Simulation summary

AuPd3Si4Y2 (#115) / DFT (r2SCAN) / 4d-projected local density of states at the Fermi level per eV per yttrium atom 0.55 / 4d-projected local density of states at the Fermi level per eV per palladium atom 0.17 / 5d-projected local density of states at the Fermi level per eV per gold atom 0.13 / 3p-projected local density of states at the Fermi level per eV per silicon atom 0.30
Mo6Ta2Ti (#162) / DFT (r2SCAN) / 3d-projected local density of states at the Fermi level per eV per titanium atom 1.17 / 5d-projected local density of states at the Fermi level per eV per tantalum atom 0.50 / 4d-projected local density of states at the Fermi level per eV per molybdenum atom 0.44
La6GeP2Te3 (C2/m) / r2SCAN+rVV10 / 5p-projected local density of states at the Fermi level per eV per tellurium atom 0.073
As4HfLa2Sc (#10) / DFT (r2SCAN) / 5d-projected local density of states at the Fermi level per eV per lanthanum atom 0.32 / 4f-projected local density of states at the Fermi level per eV per lanthanum atom 0.066 / 3d-projected local density of states at the Fermi level per eV per scandium atom 0.28 / 5d-projected local density of states at the Fermi level per eV per hafnium atom 0.47 / 4s-projected local density of states at the Fermi level per eV per arsenic atom 0.002 / 4p-projected local density of states at the Fermi level per eV per arsenic atom 0.072
C2TaTi3 (#166) / DFT (r2SCAN) / 3d-projected local density of states at the Fermi level per eV per titanium atom 1.05 / 5d-projected local density of states at the Fermi level per eV per tantalum atom 0.67 / 2p-projected local density of states at the Fermi level per eV per carbon atom 0.083
Ge2Ni3Sr (#12) / DFT (r2SCAN) / 4d-projected local density of states at the Fermi level per eV per strontium atom 0.47 / 3d-projected local density of states at the Fermi level per eV per nickel atom 0.77 / 4s-projected local density of states at the Fermi level per eV per germanium atom 0.037 / 4p-projected local density of states at the Fermi level per eV per germanium atom 0.46
Au4ZnAl2 (Pbam) / DFT (r2SCAN) / 5d-projected local density of states at the Fermi level per eV per gold atom 0.066 / 3d-projected local density of states at the Fermi level per eV per zinc atom 0.007 / 3p-projected local density of states at the Fermi level per eV per aluminum atom 0.37
BiCaO6Sr2 (#12) / DFT (r2SCAN) / 4d-projected local density of states at the Fermi level per eV per strontium atom 0.046 / 3d-projected local density of states at the Fermi level per eV per calcium atom 0.045 / 6s-projected local density of states at the Fermi level per eV per bismuth atom 0.001 / 6p-projected local density of states at the Fermi level per eV per bismuth atom 0.006 / 2p-projected local density of states at the Fermi level per eV per oxygen atom 0.90